Simulation summary

Formula & Case & Method & Spin population summed over all Au atoms [electrons] & Spin population summed over all H atoms [electrons] & Spin population summed over all Si atoms [electrons] \\
\hline
Si-I & $\mathrm{H_{i}}$-$\mathrm{Au_{Si}}$ complex, charge state -1, total spin 1/2, approximate point group C1 & HSE06 & 0.16 & 0.02 & 0.82 \\